First-principles data

crystal  symmetry  case  theory  result
Hf$_{23}$IrN$_{12}$  Pmm2, #25  spin polarisation off  r²SCAN  volumetric mass density 13.55 g/cc; energy of cohesion 7.14 eV per atom; N(E$_F$) 0.378 per eV per atom
ordered Cd$_{0.8}$Zn$_{0.2}$Te  R3m, #160  -  r2SCAN+rVV10  ECS flatness 1; Wulff-averaged surface energy 0.37 J/m²; sphericity of the Wulff shape 0.905
AlC3NS2Cl5  P-1  -  G0W0 from r2SCAN  theoretical G0W0+SOC direct band gap 2.25 eV; theoretical ΔE$_g$ (direct minus fundamental, SOC-corrected G0W0) 0.00 eV
MgAs$_2$  I4$_1$22, #98  Cr substituting for As (Cr$_\text{As}$)  r2SCAN, against HSE06's band edges  donor level below the CBM 0.84 eV; energy of the defect's acceptor level (E$_{VBM}$ = 0) 1.25 eV; depth of the defect's deepest level from the nearer band edge 0.65 eV; peak emission energy E$_{em}$ of the defect 0.28 eV; classical capture barrier height in the configuration coordinate diagram 0.03 eV
Ti$_5$CuSb$_3$  P6$_3$/mcm, #193  (11$\bar{2}$0) surface  r²SCAN  workfunction 4.29 eV
YTa$_3$N$_6$  Ia$\bar{3}$, #206  -  GGA-PBEsol  V/N 12.2 Å^3/atom
Co$_4$Ta$_2$O$_9$  P$\bar{3}$c1, #165  neutral O vacancy (V$_\text{O}$)  r²SCAN  change in net spin moment caused by a single vacancy 2 μB
wurtsalt ZnZrN$_2$  -  elements: metals  r2SCANh  energy cost of the most favourable interchange of two atoms of different species 1.33 eV
Y7Zr8RuN16  P-1  -  r²SCAN  total magnetic moment per atom 0.00 μ_B/atom
scheelite-type BaMoO$_4$  -  (1 1 2) surface  r²SCAN  surface energy per unit area 0.51 J/m²
SrSi$_2$O$_5$  Cmce, #64  -  r²SCAN  volumetric mass density 4.53 g/cc; energy of cohesion 6.23 eV per atom
FeVMoO$_7$  P$\bar{1}$, #2  (0 1 0) surface  r2SCAN+U  ΔE$_{ads}$(H$_2$O) at a metal/metalloid cation site -0.70 eV; ΔE$_{ads}$(NH$_3$) at a metal/metalloid cation site -1.02 eV; ΔΔE_ads(H$_2$O − NH$_3$) at a metal/metalloid ion site 0.32 eV